Q: What does r²SCAN+rVV10 give for SiHCl<sub>3</sub> adsorbed on the clean GaAs(110) surface (coverage 0.74 per nm², intact) (remark: at best metastable, as a reacted form is lower in r2SCAN+rVV10)?
A: The closest nonbonded contact between adsorbate Cl and surface Ga is 3.06 angstrom, the largest change in d(Si–Cl) from the free to the adsorbed molecule is 0.018 angstrom and the largest change in d(Si–H) from the free to the adsorbed molecule is -0.003 angstrom.